Computed values

Compound	Symmetry	System	Theory	Remark	Result
Na₂SnBi	P4/mmm	wavelength: 633, thickness: 10	PBEsol	-	reflectance contrast between polarisations at 633 nm 68 points
YScSe₂	P3̄m1	wavelength: 633, thickness: 10	PBEsol, for the best-conducting or the mean polarisation	-	lowest plasmon energy for the electric field along the most conductive direction or averaged over directions 17.75 eV
SrZrN2	P4/nmm	-	r²SCAN	-	E_f -1.56 eV per atom
CaMg₄Pb₂Ge	P4/mmm	-	r²SCAN	-	total magnetic moment per atom 0.00 μ_B/atom
CuAlSbI	Pmm2	-	HSE06	-	calculated band-gap energy 0.17 eV
Sr₁₀As₉	R3̄m	-	r2SCAN+rVV10	the magnetic order is undecided	total magnetic moment per atom 0.05 μ_B/atom
CaLaO(BO₃)	Pmm2	-	r²SCAN	-	total magnetic moment per atom 0.00 μ_B/atom
Pb₂SnI₂Cl₄	R3̄m	-	HSE06	-	calculated band-gap energy 3.26 eV
MgB₂C₂	Pnnm	-	r²SCAN	-	ρ_calc 2.53 g cm⁻³; decomposition energy ΔEd (compound minus competing phases) -113 meV/atom; atomization energy per atom 6.09 eV per atom
Rb₂TeSe₂	Cmc2₁	-	r2SCAN+rVV10	-	E_f -0.99 eV per atom
tetragonal PbTiO3	P4mm	temperature: 300, bands: hse06, carriers: holes, doping: 19	strained cells' levels (r2SCAN, without spin-orbit coupling)	-	deformation potential constant for holes 2.4 eV
Li₂ThP₂	P3̄m1	-	HSE06+D3	-	calculated direct band gap 1.81 eV; calculated band gap in the presence of spin-orbit coupling 1.55 eV; ρ_calc 5.28 g cm⁻³; decomposition energy ΔEd (compound minus competing phases) 29 meV/atom
Li₃Pt₂Bi₂	P4̄m2	-	r²SCAN	-	E_f -0.53 eV per atom
Li₃Ca₄RhN₄	Cmmm	-	PBEsol	-	resistivity of a square wire of width 8 nm at 300 K 5.3 μΩ-cm
LiB	P6₃/mmc	-	r²SCAN	-	ρ_calc 1.36 g cm⁻³; decomposition energy ΔEd (compound minus competing phases) 22 meV/atom; atomization energy per atom 4.10 eV per atom; electronic DOS g(EF) 0.17 per eV per atom
KScTe₂	R3̄m	-	a calculation of effective masses (r2SCAN on HSE06's structure, without spin-orbit coupling)	-	electron effective mass in the lightest direction 0.60 m0; largest principal value of the conduction-band effective mass tensor 1.31 m0; m*_DOS,e 2.15 m0; energy of the next band above the CBM at the same k-point, relative to the CBM 1.11 eV; minimum energy separation to the next conduction band for states near the CBM 0.99 eV; ⟨mh*⟩ 0.45 m0
calcite-type GaBO₃	-	-	r²SCAN	-	m*_DOS,e 0.66 m0; electron effective mass in the lightest direction 0.45 m0; largest principal value of the conduction-band effective mass tensor 1.48 m0; energy of the next band above the CBM at the same k-point, relative to the CBM 2.26 eV; density of states effective mass of holes mdh 9.99 m0; smallest principal effective mass of holes 2.09 m0
K₂Ta₂WO₉	P3	-	r²SCAN	-	volume per atom 13.4 Å³ per atom
BaRe2O8	R3	-	r²SCAN	-	E_f -2.16 eV per atom
Ra₅Ba₃Te₈I₈	Cm	-	r²SCAN	-	E_f -1.73 eV per atom
LaGeH	Cmcm	-	r²SCAN	-	ρ_calc 6.34 g cm⁻³; decomposition energy ΔEd (compound minus competing phases) -104 meV/atom; atomization energy per atom 4.28 eV per atom; electronic DOS g(EF) 0.16 per eV per atom
BiBrF₂	P3̄m1	-	r2SCAN+rVV10	-	ρ_calc 6.47 g cm⁻³; decomposition energy ΔEd (compound minus competing phases) 91 meV/atom; atomization energy per atom 3.41 eV per atom
TlPaO₄	I4₁/a	-	r²SCAN	-	volume per atom 13.5 Å³ per atom
CsBrF	I4/mmm	-	r²SCAN	-	ion-clamped dielectric constant (r²SCAN) 2.77
CaCd₂	Imma	-	PBEsol	-	electrical resistivity due to phonon scattering at 300 K along the least resistive direction 15.93 μΩ-cm; ρ_max/ρ_min over crystal directions 1.59; ρph(77 K) from Ziman's resistivity formula 4.46 μΩ-cm; phonon-limited temperature coefficient of resistivity α (300 K) 0.343 % per K; Drude transport lifetime τtr at T = 300 K 9.3 fs; ħω_p (PBEsol) 5.02 eV
BeSnO₃	R3̄c	-	r²SCAN	-	conduction-band effective mass 0.39 m0
InIrSe	Pmn2₁	-	PBE	without LO-TO splitting	highest phonon wavenumber at q = 0 (without LO–TO splitting) 247 1/cm
LiBeSb	F-43m	-	r²SCAN	-	m*_DOS,e 0.72 m0; electron effective mass in the lightest direction 0.31 m0; largest principal value of the conduction-band effective mass tensor 0.31 m0; energy of the next band above the CBM at the same k-point, relative to the CBM 0.95 eV; density of states effective mass of holes mdh 0.90 m0; smallest principal effective mass of holes 0.24 m0
KBiSe2	R-3m	-	r²SCAN	-	ρ_calc 5.51 g cm⁻³; decomposition energy ΔEd (compound minus competing phases) -59 meV/atom; atomization energy per atom 2.97 eV per atom
SrCaPb	Pnma	-	HSE06	-	E_f -0.69 eV per atom
K₅Br₇	C2/m	-	HISS	-	calculated bandgap energy Eg from HISS 3.78 eV; calculated excess of the smallest direct bandgap over the fundamental bandgap at the HISS level 0.07 eV
WS₄	C2	-	an optimally tuned hybrid (PBE-based)	-	tuned fraction of short-range exact exchange 9.0 %; position variance ⟨r²⟩ − ⟨r⟩² of the tuning Wannier function 4.16 Å²